{"compound": "HfZrTi2S8", "space_group": "No. 6", "system": "point defect Ta_Ti (site 1 of 2), 1 in 4", "method": "PBEsol", "substitution energy [eV]": 0.96}
{"compound": "Pb5S3Se2", "space_group": "R-3m", "system": "(11-20) surface, 6.3 Å film", "method": "r2SCAN", "electron affinity [eV]": 4.23}
{"compound": "TaNbCTe", "space_group": "Imm2", "system": "(100) surface, 4.8 Å film", "method": "vdW-DF-cx", "computed energy band gap [eV]": 0.00}
{"compound": "CdSb-type ZnAs", "system": "(010) slab, 11.0 Å film", "method": "SCAN", "electron affinity [eV]": 3.97}
{"compound": "MoVSTe3", "space_group": "P3m1", "system": "neutral Te vacancy (site 2 of 3), 24-atom cell", "method": "rVV10", "net magnetic moment of the simulation cell (spin only) [μB]": 0.040, "largest local magnetic moment (spin contribution) [μB]": 0.014}
{"compound": "ordered Al0.5Ga0.5As", "space_group": "No. 123", "system": "(110) slab, 13.4 Å film", "method": "PET-OMat-S (machine-learned potential)", "γ_surf [J/m2]": 0.32}
{"compound": "Pt2Ge3", "space_group": "No. 62", "method": "PET-OMat-S (machine-learned potential)", "enthalpy of formation [eV/atom]": -0.41}
{"compound": "Fe", "system": "(111) slab, about 12 Å thick, with V for the outermost Fe", "method": "PBEsol", "remark": "doubtful", "density of electronic states g(E) within roughly 0.2 eV on either side of the Fermi level [states/eV per atom]": 0.931, "spin polarisation near the Fermi level [%]": 12.46, "largest local magnetic moment (spin contribution) [μB]": 2.305}
{"compound": "CuFeOSe", "space_group": "P3m1", "system": "(11-20) surface, 7.0 Å film", "method": "PBE", "remark": "not the ground state", "largest local magnetic moment (spin contribution) [μB]": 3.226}
{"compound": "BaSrTe4O12", "space_group": "No. 38", "method": "r2SCAN", "mean high-frequency relative permittivity": 4.131, "polarization-averaged long-wavelength refractive index": 2.033}
{"compound": "Sc2AlGaO6", "space_group": "R3", "method": "SevenNet-l3i5 (machine-learned potential)", "volume [Å³/atom]": 10.7}
{"compound": "MgGeN2", "space_group": "No. 156", "system": "(11-20) slab, 6.4 Å film", "method": "PBEsol", "ionization potential [eV]": 5.08}
{"compound": "NaCd3", "space_group": "No. 225", "method": "PBE", "bulk modulus [GPa]": 31}
{"compound": "GeSiN2O", "space_group": "No. 4", "method": "HSE03", "computed energy band gap [eV]": 5.02}
{"compound": "rocksalt NaF", "space_group": "No. 225", "system": "point defect Na_i[0], 32-atom cell", "method": "PBEsol", "remark": "doubtful", "net magnetic moment of the simulation cell (spin only) [μB]": 0.344, "largest local magnetic moment (spin contribution) [μB]": 0.004}
{"compound": "ordered InSe0.5S0.5", "space_group": "No. 164", "system": "2D sheet, 2 layers", "method": "r2SCAN+D4", "computed direct band gap [eV]": 1.625}